HCOOH adsorbed on Ru(0001) precovered with 5.9 O per nm², 1.02 nm² cell / rev-vdW-DF2 / d(O_ads–Ru_surf), shortest 2.16 angstrom / maximum O–C bond distance in the adsorbate 1.31 angstrom / C–H bond length in the adsorbate 1.10 angstrom / O–H bond length in the adsorbate 1.01 angstrom